| compound | symmetry | system | theory | volume per atom [Å3/atom] |
|---|---|---|---|---|
| Ti2CuAl | Cmmm | - | PBEsol | 14.8 |
| Co1 Mo1 O6 Sr2 | Fm-3m | at 4.5 gigapascals | PET-OMat-S (machine-learned potential) | 12.3 |
| SrMg2N2 | P-3m1 | - | PBE | 14.7 |
| Co1 Te4 V1 | P-6m2 | - | rev-vdW-DF2 | 24.2 |